## GaAlN2 [P3m1], +2.4% biaxial strain in the (0001) plane
PBEsol results
remark: without LO-TO splitting
maximum zone-center phonon frequency (no LO-TO splitting): 747 cm^-1

## Li6TeO6 [R-3]
PBE results
remark: without LO-TO splitting
maximum zone-center phonon frequency (no LO-TO splitting): 682 cm^-1

## AuScCl4 [C2/m], at 6 GPa
PET-MAD-S 1.6+D3(BJ) (machine-learned potential) results
remark: without LO-TO splitting
maximum zone-center phonon frequency (no LO-TO splitting): 351 cm^-1

## Si3C2Ge [P3m1]
PET-MAD-S 1.6 (machine-learned potential) results
remark: without LO-TO splitting
maximum zone-center phonon frequency (no LO-TO splitting): 801 cm^-1

## Zn3CS [Pmmm]
MACE-MPA-0 (machine-learned potential) results
remark: doubtful: it relaxed to a cell whose proportions differ from the given one's by over 8%; without LO-TO splitting
maximum zone-center phonon frequency (no LO-TO splitting): 595 cm^-1

## WMoS4 [P-6m2]
PBE+D3(BJ) results
remark: without LO-TO splitting
maximum zone-center phonon frequency (no LO-TO splitting): 467 cm^-1

## RuMo2Si6 [P-3m1]
MACE-MPA-0 (machine-learned potential) results
remark: without LO-TO splitting
maximum zone-center phonon frequency (no LO-TO splitting): 378 cm^-1

## Rb4PtPdC4 [P-3m1]
revPBE results
remark: without LO-TO splitting
maximum zone-center phonon frequency (no LO-TO splitting): 1798 cm^-1

## In2NP [P3m1]
optB88-vdW results
remark: without LO-TO splitting
maximum zone-center phonon frequency (no LO-TO splitting): 462 cm^-1

## GeSSe, 2D form
MACE-MPA-0 (machine-learned potential) results
remark: without LO-TO splitting
maximum zone-center phonon frequency (no LO-TO splitting): 304 cm^-1

## Ge3Si3N8 [C2]
PET-OMat-S (machine-learned potential) results
remark: without LO-TO splitting
maximum zone-center phonon frequency (no LO-TO splitting): 893 cm^-1

## MoRu [P-6m2], -2.4% biaxial strain in the (0001) plane
MACE-MPA-0 (machine-learned potential) results
remark: without LO-TO splitting
maximum zone-center phonon frequency (no LO-TO splitting): 128 cm^-1